First-principles data

At the r2SCAN with HSE06 band edges level, InGaAs2 (001) covered by Pb (remark: this method failed a lab check: a barrier's change between two contacts on one III–V crystal; this method failed a lab check: a barrier's change between two nitrides or other such compounds on Si or Ge) shows an n-type Schottky barrier height of 0.122 eV and a p-type Schottky barrier height of 0.397 eV. At the r2SCAN+rVV10 with HSE06 band edges level, a film of TiN (100) on monoclinic ZrO2 (110) (remark: this method failed a lab check: a barrier's change between two metals on one substrate) shows an n-type Schottky barrier height of 0.895 eV and a p-type Schottky barrier height of 4.31 eV. In experiments on TiN on ZrO2, the Schottky barrier for electrons is 2 eV (film, in ZrO2/SrO/ZrO2 capacitor stack, approximate, internal photoemission).